monoclinic Sc3Pd7 [C2/m] by r2SCAN → partial DOS of Sc 3d states at EF per eV and Sc atom 0.46, partial DOS of Pd 4d states at EF per eV and Pd atom 0.11
orthorhombic C7NClF4 [Pca21] by r2SCAN+rVV10 → electron effective mass along a 3.0 m₀, effective electron mass in the c direction 4.1 m₀, electron effective mass along [010] 5.1 m₀
monoclinic Sc2Ti3Si4 [P21/c] by r2SCAN → average Sc Bader charge 1.51 e, average Ti Bader charge 1.20 e, average Si Bader charge -1.65 e
monoclinic Cs2Sc2TiS6 [C2/m] by r2SCAN+rVV10 → E_f -1.9 eV/atom
tetragonal Ta4NiGa [I422] by r2SCAN → real dielectric function ε1(633 nm) 1.4, imaginary dielectric function ε2(633 nm) 20
tetragonal Ru4Rh4Pt [I4/mmm] by r2SCAN → colour parameter L* 91, CIELAB a* (+ red, − green) 0.00, CIE b* 2, chroma C* 2
monoclinic Rh3Sb2Te2 [P21/c] by r2SCAN → average Rh Bader charge -0.37 e, average Sb Bader charge 0.52 e, average Te Bader charge 0.03 e
tetragonal CrNi9Ge2 [P4/mmm] by r2SCAN → Cr magnetic moment 2.29 μB